Task: estimate the r2SCAN+rVV10 result for CuHg2GaTe4 [I-42m] (remark: without LO-TO splitting).
Answer: highest-frequency Γ mode without LO–TO splitting 194 1/cm

Task: estimate the r²SCAN result for CaCoOS [P63mc] (temperature: 300 K).
Answer: a-axis lattice thermal conductivity of a single 100 nm grain 7.2 W/mK, phonon thermal conductivity in the b direction inside one 100 nm grain 7.2 W/mK and lattice thermal conductivity κ_L of an individual 100 nm crystallite along the c axis 4.2 W/mK

Q: What does r2SCAN+rVV10 give for Hg5SeS4 [P3m1]?
A: The minimum mercury–sulfur bond distance d_min is 2.54 Å and the minimum mercury–selenium bond distance d_min is 2.63 Å.

Task: estimate the r2SCAN+rVV10 result for magnesium telluride [R-3m] (temperature: 600 K).
Answer: upper cut-off frequency enclosing 50% of the integrated spectral thermal conductivity κ(ω) for 100 nm grains 42 1/cm and upper cut-off frequency enclosing 90% of the integrated spectral thermal conductivity κ(ω) for 100 nm grains 82 1/cm

Task: estimate the r2SCAN+SOC result for electrons in lanthanum fluoride [P63cm] (remark: The electrons are so heavy that they may hop rather than move in bands, which the calculation assumes).
Answer: absolute Seebeck coefficient S(T = 300 K) at doping level N = 1e+18 cm⁻³ -824 μV K⁻¹, absolute Seebeck coefficient S(T = 300 K) at doping level N = 1e+19 cm⁻³ -626 μV K⁻¹, absolute Seebeck coefficient S(T = 300 K) at doping level N = 1e+20 cm⁻³ -427 μV K⁻¹ and absolute Seebeck coefficient S(T = 300 K) at doping level N = 1e+21 cm⁻³ -227 μV K⁻¹

Task: estimate the HSE06+SOC result for electrons in TiGeO4 [I-4m2].
Answer: absolute Seebeck coefficient S(T = 600 K) at doping level N = 1e+18 cm⁻³ -672 μV K⁻¹, absolute Seebeck coefficient S(T = 600 K) at doping level N = 1e+19 cm⁻³ -474 μV K⁻¹, absolute Seebeck coefficient S(T = 600 K) at doping level N = 1e+20 cm⁻³ -276 μV K⁻¹ and absolute Seebeck coefficient S(T = 600 K) at doping level N = 1e+21 cm⁻³ -88 μV K⁻¹

Task: estimate the r²SCAN result for β-brass (CuZn) [Pm-3m].
Answer: ρ(300 K) 4 μΩ·cm
Experiment gives it a resistivity of 6 μΩ cm (298 K).

Q: What does r2SCAN+SOC give for electrons in Sr2ZnZrS5 [Cmc21]?
A: The peak thermoelectric power factor per relaxation time at 300 K is 7.9 ×10¹⁰ W/(m K² s), the peak thermoelectric power factor per relaxation time at 600 K is 16 ×10¹⁰ W/(m K² s) and the peak thermoelectric power factor per relaxation time at 900 K is 23 ×10¹⁰ W/(m K² s).

Task: estimate the r2SCAN+rVV10 result for Sr2GaSbTe5 [Cmc21].
Answer: E_nonpolar − E_polar 122 meV/atom

Q: What does r²SCAN give for Bi3GaO6 [Cmc21] (remark: has imaginary modes)?
A: The maximum imaginary frequency in the phonon spectrum (given as negative) is -93 1/cm, the highest phonon frequency ω_max is 680 1/cm and the highest zone-centre LO frequency is 680 1/cm.

Task: estimate the r²SCAN result for Dy2OS2 [P21/c].
Answer: minimum dysprosium–oxygen bond distance d_min 2.24 Å and minimum dysprosium–sulfur bond distance d_min 2.73 Å

Task: estimate the r2SCAN+SOC result for Ge3Te2Se [Pmmn] (remark: The undoped crystal's own electrons and holes change the coefficient by 10 μV/K or more up to 10¹⁹ per cm³ at 600 K and up to 10²⁰ at 900 K, and the second set's often at heavier doping and lower temperature too. Those values hang on the gap, and on giving electrons and holes the same relaxation time. r2SCAN usually makes a gap too narrow. HSE06 gives these bands a gap of 0.45 eV).
Answer: intrinsic σ/τ at 300 K 0.035 ×10¹⁸ per Ω m s, intrinsic σ/τ at 600 K 1.2 ×10¹⁸ per Ω m s and intrinsic σ/τ at 900 K 5.5 ×10¹⁸ per Ω m s